First-principles data

In4Sn4BiSb3 in Pm, No. 6
functional: HSE06
remark: doubtful: it includes the strain energy of another functional's geometry
energy relative to the P3m1 order: 0.451 meV/atom

MoRuIrO6 in P-3m1, No. 164, ordered, space group P-3m1, 0% unlike pairs
functional: LDA
remark: doubtful: it includes the strain energy of another functional's geometry
energy relative to the P3m1 order: -0.081 meV/atom